sodium terbium holmium sulfide Na3TbHo2S6 in #12
functional: r2SCAN
electron effective mass along the b axis: 0.48 mₑ
electron effective mass along [100]: 0.48 mₑ
electron effective mass perpendicular to the ab plane: 0.72 mₑ

CsCeF5 in P21/c
functional: r2SCAN
electron m* at 5° relative to the a–b plane normal: 30 mₑ